tetragonal (P42/nmc) HfO2 with Zr on 50% of the cation sites, stress-free, one quasi-random Hf16Zr16O64 cell by HSE06 on r2SCAN+rVV10 geometries (remark: the same calculation in r2SCAN+rVV10 missed its lab check) → energy relative to the polar orthorhombic Pca2_1 phase 54.1 meV per formula unit
amorphous SiO2 with 4.1 OH per nm², reaction O-[C4H12NSi]* + Ru(EtCp)2 → O-Ru(EtCp)* + [C4H12NSi]EtCp (Ru(EtCp)2 = bis(ethylcyclopentadienyl)ruthenium) at a full inhibitor layer of bis(dimethylamino)dimethylsilane (bound by SiMe2(NMe2)2 + H* → SiC4H12N* + C2H7N; 2.1 per nm²), less one molecule per cell,, 1.45 nm² cell by r2SCAN+rVV10 (remark: an unconfirmed saddle; one patch of a glass that a learned potential made; the reference layer relaxed to a lower form; the slab has a lower form) → partial charge of the reacting O atom at the transition state from Bader analysis -1.63 e, partial charge of the reacting Si atom at the transition state from Bader analysis 2.99 e, partial charge of the reacting Ru atom at the transition state from Bader analysis 0.76 e, partial charge of the reacting C atom at the transition state from Bader analysis -0.46 e
β-gallia, P atom occupying an O lattice site, threefold (two tetrahedral Ga neighbors) O site, charge -1, P relaxed off the site, no free-carrier scattering, 1e20 defects/cm³, averaged over directions by HSE06 (partly with r2SCAN force constants) + T-matrix and Boltzmann transport (remark: the same calculation in r2SCAN missed its lab check on dopants that give free carriers; the defect's scattering is probably a little low) → phonon thermal conductivity at 200 K 19.0 W/m·K, phonon thermal conductivity at 400 K 9.76 W/m·K, phonon thermal conductivity at 600 K 6.73 W/m·K
rupture of the silicon–oxygen bond of the low-k organosilicate model compound Si(OSiH3)2(CH3)-OSiH3 by the NH2O⁻ anion in an aqueous medium, 3 further explicit waters, etchant at 1 mol/L, associative path by r2SCAN-D4/SMD//B3LYP-D4 (remark: this method missed its lab check) → ΔG‡(25 °C, largest rise from reactants or any earlier minimum) 47.8 kJ/mol, log10 of the reaction rate per bond in 1/s from the Eyring equation at 25 °C with 1 M etchant 4.4
Ge-doped rutile TiO2 (1 Ge replacing Ti in 8 formula units), (110) film clamped to the lattice of IrO2, space group Cm, the ideal rutile cell's axes a ≤ b, single domain at 0 K and fixed strain by DFT-LDA (remark: the same calculation in r2SCAN+rVV10 missed its lab check; for one orientation of the dopants; seems to include a switch that may be irreversible; the cell is polar, so this may be a frozen ferroelectric's response; undoped rutile TiO2 comes out much too soft) → large-signal out-of-plane permittivity over ±1 MV/cm 172, induced out-of-plane polarisation at a field of 1 MV/cm, in the stiffer sense 8.70 μC cm⁻², stored energy density U (E = 1 MV/cm, out of plane, stiffer polarity) 4.24 J/cm³
gaseous BMe2(NCO), name: (isocyanato)dimethylborane by ωB97M-V//ωB97X-D3(BJ) → positive-ion energy change on relaxing from the neutral's geometry -0.41 eV
surface reaction Al(CH3CH(CH2)CH3)3F(ads) → Al(CH3CH(CH2)CH3)3(ads) + F(ads) on Al3Ti(110) with Al termination by rev-vdW-DF2 (remark: this method puts whole depositions too far uphill) → Δ_rE for separately adsorbed species 0.52 eV
the gas-phase dissociative electron attachment e⁻ + RuClBr → RuCl⁻ + Br by B2GP-PLYP-D3(BJ)//ωB97X-D3(BJ) (remark: not checked against measurements) → thermodynamic threshold (T = 0 K) 1.99 eV
hydroxylated α-Al2O3(0001) surface with 15.3 bridging OH groups per nm², band of the Al-O stretch of OH bonded to two Al (mixed with the motion of the slab's own bonds; one mode per cell) at the reacting site before the step O-HfCl3* + H2O → O-HfCl2(OH)* + HCl (earlier: HfCl4 binds at O-H and loses Cl as HCl), 1.4 nm² cell by rev-vdW-DF2 (remark: not checked against measurements; less sure, as it couples to atoms that were held) → infrared intensity per cell for polarization perpendicular to the surface 4.9 km/mol
cadmium(II) telluride (CdTe), Au atom occupying a Cd lattice site by DD-RSH-CAM (remark: a further charge may be stable; this method missed its lab check) → most positive stable charge 0.00 e, lowest stable charge state -1 e
gaseous Rh(hfac)(CO)2⁻, doublet, anion of: dicarbonyl(hexafluoroacetylacetonato)rhodium by ωB97X-D3(BJ) → E_ZPE 2.240 eV
W self-diffusion along the Σ3 (110) twist grain boundary in bcc W by RPBE (remark: the same calculation in r2SCAN missed its lab check) → activation enthalpy of diffusion in the [1-12] direction, including any defect formation enthalpy 4.25 eV, activation enthalpy of diffusion in the [1-1-1] direction, including any defect formation enthalpy 4.08 eV, activation energy in the easiest direction minus the bulk value -0.80 eV
elemental silicon (Si), interstitial C atom paired with an interstitial H atom, charge +1, Cs symmetry, local vibrational mode: the highest of 7, mainly a stretch of C-H by PBEsol at r2SCAN's lattice → harmonic frequency calculated in the 64-atom host supercell with one k-point 2837 cm⁻¹
Ge(100)-(2×1), with one H on each dimer atom, reaction BuSH → SBu* + H* (by S-H scission; BuSH = butanethiol), 1.28 nm² cell by HSE06-D3(BJ)//r2SCAN+rVV10 (remark: r2SCAN+rVV10 missed its lab check on barriers) → transition-state energy relative to the adsorbed state 1.38 eV, transition-state level, with the zero of energy at the separated reactants 0.86 eV
reaction TiCpCl2* → TiCl2* + (Cp)* on Si-terminated C49-TiSi2(021) (axes a < c < b) by rev-vdW-DF2 (remark: this method puts whole depositions too far uphill; the surface itself rearranges) → Δ_rE for separately adsorbed species 1.26 eV
gaseous WCl5(OiPr), name: pentachloro(isopropoxo)tungsten by PBE0-D3(BJ)//ωB97X-D3(BJ) (remark: not checked against measurements; the ion is at best metastable) → adiabatic ionisation potential (AIP) 9.45 eV
gaseous SiHFBr2, name: dibromofluorosilane by PBE0-D3(BJ)//ωB97X-D3(BJ) → ionisation energy (vertical) 10.81 eV, adiabatic ionisation potential (AIP) 10.43 eV
clean Cu(100) surface, reaction SiMe3(NMe2) → SiMe3* + NMe2* (SiMe3(NMe2) = (dimethylamino)trimethylsilane), 1.01 nm² cell, gas at 10 Pa by transition-state theory on r2SCAN+rVV10 (remark: this method missed its lab check on sticking probabilities; a lower path may exist; with estimated vibrations) → log10 of the first-order pre-exponential factor for reaction of the adsorbed species in s⁻¹ at 250 °C 12.2, log10 of the rate constant from the adsorbed state in s⁻¹ at 250 °C -3.3
stack of monoclinic HfO2(010) between W(110) electrodes with 5.6 more O per nm², interface 1 by DFT (PBEsol) (remark: one small model of the interface; the same calculation in HSE06 failed its lab check) → Φ_Bn = E_C(oxide) − E_F(metal) 0.84 eV
CH3CH2NHCH3_ads on nickel (111) by rev-vdW-DF2 (remark: this method missed its lab check on binding energies) → ΔG of adsorption at 200 °C and a pressure of 10 Pa, harmonic adsorbate model 0.12 eV, ΔG of adsorption at 300 °C and a pressure of 10 Pa, harmonic adsorbate model 0.39 eV, ΔG of adsorption at 400 °C and a pressure of 10 Pa, harmonic adsorbate model 0.65 eV
amorphous phase of GeS2, reaction S-S + HF → S-F + H-S of one molecule with one S-S bond, at one 2.05 Å bond picked as typical, with the attacked S bonded to 1 S and 1 Ge, and the leaving S to 2 S at an angle of 107° to the bond by rev-vdW-DF2 on r2SCAN+rVV10 geometries (remark: not checked against measurements; a learned potential made the glass) → energy of the unreacted molecule adjacent to the bond vs. the isolated molecule and guest-free glass -0.32 eV
the reaction CH3NC(CH3)NCH* → CH3NC(CH3)N* + CH* on Ru/Si-terminated CsCl-type RuSi(110) by harmonic transition-state theory on rev-vdW-DF2 (remark: this method missed its lab check on barriers) → log10 k_f(200 °C) in s⁻¹ 3.2, log10 k_f(300 °C) in s⁻¹ 4.9, log10 k_f(400 °C) in s⁻¹ 6.1, common logarithm of the rate constant of the back reaction in s⁻¹ per site, at 300 °C and unit coverages 5.4
ZrO2 doped with 12.5% Nb (cation-site basis) in the polar orthorhombic Pca2_1 phase, with 3.12% cation vacancies (cation-site basis) as charge compensation, stress-free, one quasi-random Zr27Nb4O64 cell, uniform polarization reversal with the polar and spacer layers swapping roles by r2SCAN+rVV10 (remark: this method missed its lab check; real films switch at far lower fields) → ideal coercive field from the steepest point of the switching energy profile, forward 9.8 MV/cm, homogeneous-switching coercive field from the path's steepest slope, backward 7.2 MV/cm
amorphous Ta2O5 with 4.7×10¹⁴ OH/cm², reaction Hf(OiPr)4 → Hf(OiPr)3* + OiPr* (Hf(OiPr)4 = tetraisopropoxohafnium), 1.27 nm² cell, gas at 10 Pa by transition-state theory on ωB97M-V//r2SCAN+rVV10 (remark: r2SCAN+rVV10 missed its lab check on sticking probabilities; crowded by its periodic images; one patch of a glass that a learned potential made; the adsorbed molecule has a nearly broken bond; the product can fall back, so it assumes a further step that takes 1 s; the saddle may be that of another motion; the slab has a lower form; with estimated vibrations) → log₁₀ of the net reaction rate per surface site (s⁻¹) at 150 °C, side reactions ignored 1.6, log₁₀ of the net reaction rate per surface site (s⁻¹) at 250 °C, side reactions ignored 3.3, log₁₀ of the net reaction rate per surface site (s⁻¹) at 350 °C, side reactions ignored 3.2, log₁₀ of the net reaction rate per surface site (s⁻¹) at 450 °C, side reactions ignored 3.0